We ran r2SCAN meta-GGA on Sc3CrPd12 (P4/mmm) and found that its mean Bader charge (Sc) is 1.66 e, its mean Bader charge (Cr) is 1.01 e and its mean Bader charge (Pd) is -0.50 e.
We ran r2SCAN+rVV10 on Sc7GaI12 (R-3) and found that its mean Bader charge (Sc) is 1.56 e, its mean Bader charge (Ga) is -2.33 e and its mean Bader charge (I) is -0.72 e.
We ran r2SCAN+rVV10 on Cs3InO3 (P21/c) and found that its mean Bader charge (Cs) is 0.80 e, its mean Bader charge (In) is 1.67 e and its mean Bader charge (O) is -1.35 e.
We ran r2SCAN meta-GGA on half-Heusler ScNiBi (F-43m) and found that its mean Bader charge (Sc) is 1.52 e, its mean Bader charge (Ni) is -0.86 e and its mean Bader charge (Bi) is -0.66 e.